Simulation summary

At the Boltzmann equation in r2SCAN level, zircon-type ThGeO₄ shows a fraction of the phonon thermal conductivity carried by interband tunneling at 600 K (r2SCAN BTE) of 8 %, an orientationally averaged κ_lat at 600 K from r2SCAN of 5.5 W/(m·K), a r2SCAN Boltzmann-transport lattice thermal conductivity anisotropy (highest/lowest direction) at 600 K of 1.14, a lattice thermal conductivity along the least conductive direction at 600 K (BTE, r2SCAN) of 5.24 W/(m·K) and a mean phonon Γ/ω at 600 K (r2SCAN BTE) of 2.9 %.